Computed values

Crystal & System & Method & Remark & Result \\
\hline
an isolated pair of neutral Sr and Ba atoms & lowest electronic state found, head-on collision, by centre-of-mass energy & scalar-relativistic r²SCAN & not checked against measurements & distance of closest approach (at 1 eV) 2.675 Å; distance of closest approach (at 3 eV) 2.354 Å; distance of closest approach (at 10 eV) 1.988 Å; distance of closest approach (at 30 eV) 1.647 Å; distance of closest approach (at 100 eV) 1.285 Å; distance of closest approach (at 300 eV) 0.976 Å \\
pair of neutral Tc and Os atoms in vacuum & energies in the center-of-mass system, collision at zero impact parameter, lowest state found & scalar-relativistic MP2 & not checked against measurements; lacks spin-orbit coupling, which matters here; less sure, as one determinant describes the pair poorly; far from CCSD(T), as second order isn't enough & distance of closest approach (at 1 eV) 1.644 Å \\
pair of neutral Br and Rh atoms in vacuum & energies in the center-of-mass system, collision at zero impact parameter, lowest state found & scalar-relativistic CCSD(T) & not checked against measurements & distance of closest approach (at 1000 eV) 0.643 Å; distance of closest approach (at 3000 eV) 0.4622 Å \\
pair of neutral Ca and Tl atoms in vacuum & energies in the center-of-mass system, collision at zero impact parameter, lowest state found & scalar-relativistic Hartree-Fock & not checked against measurements; lacks spin-orbit coupling, which matters here & distance of closest approach (at 1 eV) 2.548 Å; distance of closest approach (at 3 eV) 2.216 Å; distance of closest approach (at 10 eV) 1.847 Å; distance of closest approach (at 30 eV) 1.507 Å; distance of closest approach (at 100 eV) 1.163 Å \\